DFT results

According to PBEsol, the (11-20) surface of MgZnO2 [P3m1] (4.9 Å film) has an E_vac − E_CBM of 3.15 eV.

At the HSE06 level, the NiNbO₄ (001) surface [No. 13] (slab thickness = 9.9 Å) (remark: doubtful: this k-mesh is coarse for a metal) shows an E_vac − E_CBM of 6.68 eV.